low-density a-InGaZnO4 model with ρ = 4.75 g·cm⁻³, O atom (bonded to 4 Zn; 3.71 Å from the defect) at an O vacancy holding two H (charge +2; as one H on metal and a hydroxyl; the missing O was bonded to 1 In and 3 Zn; nearest metals Zn at 1.9 Å, In at 1.9 Å, Zn at 2.0 Å, Zn at 3.1 Å and Zn at 3.2 Å) by r2SCAN (remark: such values missed their lab check; a learned potential made the glass) => electric quadrupole coupling constant C_Q of the O-17 nucleus -2.64 MHz, electric-field-gradient (EFG) asymmetry η 0.41